Computed values

With PBEsol (partly with r²SCAN force constants) + T-matrix and Boltzmann transport, we obtain for Cl replacing N (Cl_{N}) in aluminum nitride (neutral, Cl relaxed off-center, defect concentration 1 × 10²⁰ cm⁻³) (remark: the same calculation in r2SCAN missed its lab check; the change in the bonds probably reaches beyond the atoms calculated) a lattice thermal conductivity perpendicular to the c axis at room temperature of 80.8 W m⁻¹ K⁻¹ and a lattice thermal conductivity along the c axis at room temperature of 89.5 W m⁻¹ K⁻¹.
Calculations on the reaction Al* + 3 F* + 2 Al(CH3)3(g) → Al vacancy + 3 AlF(CH3)2(g) at a top Al atom (originally bonded to 4 F and 2 O) on AlOF (amorphous) (for a reconstructed variant of the surface, lateral cell area 1.39 nm²) with rev-vdW-DF2//r²SCAN+rVV10 (remark: r2SCAN+rVV10 missed its lab check on which materials etch; one site of one small amorphous model) yield a total reaction energy per atom removed of 4.09 eV.
With ωB97M-V//r²SCAN+rVV10, we obtain for the reaction butanal → C4H7O* + H* (as an enolate) on amorphous TiO2 with 4.1 OH per nm² (1.46 nm² cell) (remark: r2SCAN+rVV10 missed its lab check on barriers; one patch of a glass that a learned potential made) an Ea from the adsorbed state of 1.36 eV and an apparent activation energy relative to the separated reactants of 0.12 eV.
With ωB97M-V/C-PCM//B3LYP-D4, we obtain for the aqueous cleavage of the Si-Cl bond of Si(SiH3)3-Cl (a cluster model of silicon after a halogen's etch) by F⁻ (no further explicit waters, etchant at 1 mol/L, direct path with no adduct) (remark: this method missed its lab check; with so few waters the separated reactants lie too high, so the etchant seems too reactive) a relative Gibbs energy of the pre-reactive complex (25 °C, separated reactants as zero) of 16.2 kJ/mol and a Gibbs energy ΔG of the post-reactive complex relative to the reactants at infinite separation (25 °C) of -118.3 kJ/mol.
Calculations on epsilon-AuSn2 (r²SCAN geometry, a < b < c setting) with LAK + Boltzmann transport with a constant mean free path (remark: the same calculation in r2SCAN missed its lab check; the mean Hall coefficient's sign depends on the scattering that is assumed) yield a low-field Hall coefficient R0 for H ∥ a at T = 295 K of 10.6 ×10⁻¹⁰ m³/C, a weak-field ordinary Hall coefficient at 295 K with the magnetic field along the b axis of 7.98 ×10⁻¹⁰ m³/C, a low-field ordinary Hall coefficient RH at 295 K for B ∥ c of -10.7 ×10⁻¹⁰ m³/C and an ordinary ⟨RH⟩ (295 K, B → 0, orientation average) of 2.64 ×10⁻¹⁰ m³/C.
With r²SCAN ΔSCF on r²SCAN+rVV10 geometries, we obtain for a Hf atom (in Cl3Hf; bonded to 3 Cl, and to 3 O of the surface) of the adsorbed product of the step O-H* + HfCl4 → O-HfCl3* + HCl on hydroxylated monoclinic HfO2(001) surface (7.6 bridging OH/nm²) (θ = 0.95 nm⁻²) (remark: not checked against measurements; the product may have lower forms; less sure for a transition metal in a compound) a XPS chemical shift of Hf 4f7/2 vs. Hf bonded to 4 Cl in HfCl4(g) of -2.33 eV, an initial-state contribution to the Hf 4f7/2 core-level shift relative to Hf bonded to 4 Cl in gas-phase HfCl4 of -1.21 eV and a final-state contribution to the Hf 4f7/2 core-level shift relative to Hf bonded to 4 Cl in gas-phase HfCl4 of -1.12 eV.
With ωB97M-V//ωB97X-D3(BJ), we obtain for the gas-phase dissociation AgMe⁻ → Ag + CH3⁻ (remark: not checked against measurements) a dissociation energy at 0 K of 2.25 eV.
Calculations on gaseous RhMe2⁺ (triplet, cation of: dimethylrhodium) with r²SCAN-D4//ωB97X-D3(BJ) (remark: the singlet is spin-contaminated, so the true gap may differ much; a ground state's spin is unsure) yield a triplet-to-singlet electronic energy change of 0.09 eV.
With one-shot HSE06 on r²SCAN+rVV10 orbitals and geometries, we obtain for a wurtzite ZnO (11-20) slab model (space group P63mc, 10 cation layers, no substrate) (NH3 uptake: 1 per 29 Å² per face) (remark: not checked against measurements; sensitive to the arrangement of H) an ionisation energy change ΔIE from the bare film (bulk band-edge reference, two-face average) of -1.94 eV.
Calculations on the hydrolytic cleavage by H3O⁺(aq) of the Si–O bond in Si(OSiH3)2(NH2)-OSiH3 (a molecular model of SiO_xN_y) (associative attack at 1 molar etchant, with 3 more water molecules included explicitly) with B3LYP-D4/C-PCM (remark: this method missed its lab check) yield a G(top) − G(bottom) at 25 °C for the two points that set the ωB97M-V barrier of 33.3 kJ/mol.
With r²SCAN+rVV10 with PBEsol's Born charges and ε∞, we obtain for F-doped, Ti-deficient anatase TiO2 (4 F_O + 1 V_Ti in 8 f.u.) (most stable of the configurations tested, unstressed P2 structure, axes as in ideal anatase with a ≤ b, single-domain constant-strain values at 0 K) (remark: this method missed its lab check) a minimum eigenvalue of the total (electronic + ionic) dielectric tensor of 20.4, a second-largest principal static dielectric constant of 48.4 and a maximum principal static relative permittivity of 61.0.
With DFT (PBEsol), we obtain for monoclinic ZrO2, space group P21/c (epitaxial constraint: polar phase (111), biaxial strain +2%, orientation chosen by lowest energy for this phase) (remark: not checked against measurements) a relative energy with respect to the ferroelectric Pca2_1 film of -21.0 meV per formula unit.